compound	symmetry	system	method	remark	direct multiphonon-emission cross section for valence-band hole capture at 150 K, q = 0 [cm²]	direct multiphonon-emission cross section for valence-band hole capture at 450 K, q = 0 [cm²]	direct multiphonon rate coefficient for hole capture at T = 300 K into the defect with initial charge q = 0 [cm³/s]	thermal activation energy of σ_p near 300 K, hole capture by the defect in charge state 0 [eV]
rutile SnO2	P42/mnm	Pd on Sn's site, net spin 1 μB at charge +1 and 0 μB at charge 0	HSE06 + one-dimensional multiphonon theory	other routes probably dominate; depends on where the coupling is taken; such values missed their lab check badly, and real capture can be far faster	4.9e-19	1.7e-18	1e-11	0.03